Relaxed structures from a DFT study of these cases:
- an O vacancy with added F near the interface of amorphous ZrO2 on amorphous Al2O3
- an O vacancy near the interface of amorphous ZrO2 on amorphous Al2O3

They can include metastable forms and reference structures, such as a clean host or a free molecule. Learned potentials proposed many of the starting structures, and made any amorphous part.

A periodic cell (Al52FO157Zr40, charge -1), relaxed in HSE06:
250
Lattice="11 0 0 0 11 0 0 0 23.5601" pbc="T T T"
Al 3.276 7.131 0.097
O 0.713 4.505 0.159
Zr 0.022 6.552 0.184
Zr 4.633 2.218 0.419
Zr 1.109 9.465 0.395
O 9.611 3.081 0.531
O 7.127 7.275 0.458
O 2.296 0.146 0.572
O 3.731 5.405 0.553
Zr 8.132 1.771 0.808
O 10.095 8.276 1.058
Zr 8.04 8.925 1.068
Zr 4.486 9.966 1.058
O 1.669 7.557 1.254
O 4.382 7.748 1.429
O 8.611 10.926 1.359
O 7.412 5.003 1.592
O 0.871 1.956 1.67
O 6.314 9.815 1.756
Zr 5.331 5.751 1.897
O 4.331 1.037 1.978
O 4.99 3.63 1.985
O 10.228 5.849 2.101
Zr 0.017 3.82 2.182
O 0.733 9.831 2.37
O 6.937 1.58 2.512
O 3.294 9.835 2.679
Zr 2.075 0.581 2.755
O 1.595 4.326 3.13
Zr 10.628 8.079 3.069
O 8.486 8.952 3.109
O 6.642 6.709 3.348
Zr 2.985 7.899 3.257
Zr 8.279 5.347 3.403
O 3.93 6.097 3.369
Zr 7.411 10.79 3.479
Zr 5.195 2.332 3.567
O 9.489 3.616 3.565
O 1.236 7.133 3.893
O 9.095 0.749 4.119
O 3.311 1.536 4.109
O 6.947 3.906 4.173
O 0.977 0.745 4.443
O 9.386 6.961 4.364
O 6.041 9.556 4.443
O 4.443 3.84 4.686
Zr 2.725 4.938 4.654
Zr 7.454 7.958 4.844
O 6.543 1.376 5.011
Zr 8.361 2.493 4.982
O 10.856 8.968 4.969
O 3.476 8.386 5.124
Zr 10.383 10.852 5.493
O 7.538 5.972 5.628
O 8.42 9.741 5.595
O 1.864 3.371 5.684
Zr 5.868 4.72 5.95
Zr 2.334 1.382 5.958
O 1.622 5.913 6.112
Zr 10.93 7.149 6.059
Zr 4.781 9.454 6.158
O 4.143 0.43 6.331
O 9.986 1.91 6.255
O 10.231 5.172 6.273
O 4.165 5.845 6.368
O 7.745 3.493 6.641
O 6.523 8.32 6.628
O 1.254 10.868 6.736
O 4.946 3.278 7.192
Zr 0.751 4.128 7.228
O 1.12 8.097 7.418
Zr 8.532 5.265 7.486
O 9.893 10.456 7.543
Zr 5.713 1.424 7.567
Zr 2.909 6.864 7.639
O 9.397 7.311 7.594
Zr 7.809 9.723 7.55
O 7.749 0.83 7.685
O 1.565 2.292 7.93
O 6.472 5.346 7.896
O 3.765 8.734 7.93
O 5.828 10.34 7.903
Zr 9.544 1.607 8.255
O 10.018 3.716 8.392
Zr 0.717 9.873 8.414
O 1.473 5.484 8.489
O 4.065 1.042 8.954
Zr 5.166 4.329 9.011
O 6.215 2.514 9.234
O 4.089 6.141 9.315
O 10.945 0.691 9.511
O 8.63 5.582 9.509
O 8.341 9.243 9.455
Zr 4.361 10.014 9.544
O 3.309 3.649 9.656
Zr 2.296 1.861 9.792
O 2.195 10.429 9.75
Zr 9.46 7.457 9.908
O 0.046 8.718 9.979
O 8.946 2.199 10.1
O 5.734 8.553 10.204
Zr 2.307 5.409 10.407
O 2.266 7.47 10.497
O 5.899 0.04 10.616
O 0.883 3.755 10.631
Zr 9.651 4.068 10.576
Zr 5.604 1.945 11.081
O 5.593 4.119 11.06
O 10.561 6.081 11.11
Zr 4.302 7.28 11.234
Zr 7.227 9.588 11.157
Zr 10.189 0.855 11.449
O 3.718 9.315 11.436
O 3.708 1.692 11.497
Zr 1.647 9.132 11.463
O 8.427 7.847 11.589
O 1.313 1.454 11.723
O 8.25 0.323 11.926
O 8.27 4.481 12.123
O 10.194 2.733 12.215
Al 0.887 3.248 12.34
Al 6.552 4.869 12.265
O 6.13 6.573 12.278
O 10.968 10.144 12.302
O 3.054 5.795 12.391
Al 2.72 1.259 12.927
O 6.463 2.098 12.911
Al 10.613 6.22 12.856
Al 7.515 7.372 13.12
F 0.705 7.572 13.081
O 6.961 9.119 13.167
O 0.516 4.78 13.308
O 2.115 10.479 13.425
Al 8.116 1.329 13.483
O 2.157 2.92 13.565
O 9.018 6.33 13.723
O 4.215 0.679 13.866
O 9.817 0.751 13.872
O 6.632 4.604 14.031
Al 3.021 6.429 13.98
Al 8.406 4.546 14.114
Al 0.31 10.678 14.057
O 3.54 8.15 14.215
Al 5.629 1.541 14.391
O 8.654 2.823 14.431
Al 3.571 10.022 14.444
O 7.031 0.476 14.707
O 4.5 5.88 14.798
Al 6.875 9.707 14.83
Al 1.465 4.056 14.863
O 6.784 7.361 14.942
O 0.845 1.18 15.104
Al 10.208 2.105 15.097
O 1.981 5.787 15.282
Al 4.966 7.604 15.265
Al 5.503 4.596 15.354
O 5.196 9.517 15.431
O 10.816 9.635 15.406
O 5.259 2.821 15.577
O 10.809 3.791 15.571
O 8.232 9.189 15.843
O 8.411 5.192 15.99
O 3.05 10.761 15.981
Al 8.206 7.313 16.095
Al 2.179 1.31 16.239
O 2.373 3.165 16.185
O 9.977 7.07 16.389
O 9.614 1.214 16.51
Al 10.207 5.162 16.634
Al 9.329 10.419 16.55
Al 0.05 8.45 16.691
O 4.361 7.419 16.908
Al 2.201 6.211 17.028
O 5.868 4.873 17.106
Al 4.347 10.296 17.196
Al 5.497 2.409 17.348
O 1.616 7.895 17.35
O 5.262 0.745 17.446
Al 7.648 4.645 17.544
O 7.241 2.836 17.572
O 0.672 5.487 17.567
O 7.375 7.154 17.698
Al 8.505 1.646 17.771
O 10.355 9.693 17.823
O 8.03 10.966 17.838
O 2.452 1.518 17.95
Al 2.514 3.356 17.976
O 9.548 4.352 18.132
O 3.172 5.167 18.079
Al 5.646 7.641 18.051
O 5.565 9.367 18.224
O 2.975 10.049 18.411
O 4.378 3.159 18.592
Al 4.88 4.978 18.648
Al 2.132 8.635 18.886
Al 6.924 10.213 18.935
O 1.139 3.532 19.15
O 9.131 2.042 19.339
Al 0.118 5.038 19.252
O 7.603 5.106 19.281
O 5.304 6.575 19.381
Al 10.682 10.359 19.437
Al 2.664 0.485 19.459
Al 8.019 6.929 19.478
O 9.75 6.806 19.677
O 7.676 8.811 19.722
O 0.842 0.613 19.765
Al 8.792 3.817 19.795
O 0.669 8.96 19.84
O 1.129 6.219 20.178
O 3.035 7.906 20.182
O 6.687 0.405 20.288
Al 0.974 2.292 20.403
O 2.726 1.986 20.473
O 5.313 4.422 20.456
Al 3.948 3.202 20.592
Al 0.013 7.528 20.619
O 9.434 10.767 20.579
Al 8.247 1.263 20.719
O 10.231 4.215 20.76
O 3.728 10.618 20.767
O 7.789 3.016 21.036
Al 2.69 6.298 21.028
Al 5.705 6.064 21.187
O 7.26 6.932 21.184
Al 5.254 0.262 21.448
O 2.963 4.514 21.357
Al 7.237 8.664 21.432
Al 3.949 8.863 21.399
O 5.037 2.208 21.599
O 5.65 9.344 21.681
Al 6.352 3.445 21.851
O 4.309 6.938 21.945
O 0.436 2.407 22.111
O 0.048 8.04 22.314
Al 9.504 10.624 22.338
O 8.459 1.02 22.479
Al 10.329 3.844 22.581
O 6.368 5.054 22.594
O 8.383 9.294 22.599
O 1.936 6.339 22.67
O 9.402 5.488 22.957
Al 2.476 4.539 23.128
O 3.111 8.92 23.055
O 0.05 10.938 23.065
O 5.076 0.323 23.221
O 2.762 2.769 23.44
Al 1.258 1.535 23.504
O 6.566 2.675 23.492
Al 7.729 5.708 23.521
